crystal; space group; method; remark; E_form [eV per atom]
InAu5Al; P4/mmm; OFR2; -; -0.22
Zr3NiO; Cmcm; LDA; doubtful: it includes the strain energy of another functional's geometry; -1.47